Simulation summary

r2SCAN ΔSCF on r2SCAN+rVV10 geometries predicts that a surface Si atom (bonded to 3 Si, and to C of the adsorbate; 1.5 Å below the adsorbate-free surface's top heavy atom) beside reacted GaEt3 (split into C4H10FGa (with F from the slab, with no bond to the surface) and C2H5 (on Si)) on Si(100)-(2×1), with one F on each dimer atom (coverage 0.85 per nm²) (remark: its lab check passed, but had no case like this; other products may be lower) has a Si 2p3/2 core-level binding energy (CLBE, from the surface's pre-adsorption vacuum level, aligned to one measured peak) of 105.64 eV, a binding energy offset of the silicon 2p3/2 photoemission peak from the substrate's own peak of 0.10 eV, an initial-state part of BE(Si 2p3/2) − BE(substrate Si 2p3/2) of -0.14 eV and a final-state contribution to the Si 2p3/2 core-level shift relative to the substrate peak of 0.24 eV.